First-principles data

A pair made of Si replacing Al and O replacing N in wurtzite AlN (charge -1, spin 1/2, about Cs symmetry, nucleus: N with 3 Al at 1.88 to 1.91 Å and 1 Si at 1.96 Å, 1.96 Å from the atom with the most spin, mean of 2 alike) was studied in PBEsol on HSE06 geometries, where its ¹⁴N isotropic hyperfine coupling constant equals 33.8 MHz, its ¹⁴N dipolar HFCC A_dip (A∥ = A_iso + 2A_dip) equals 1.81 MHz, its ¹⁴N nuclear quadrupole coupling constant equals 1.02 MHz and its net spin within the atom's Voronoi cell equals 0.051 electrons.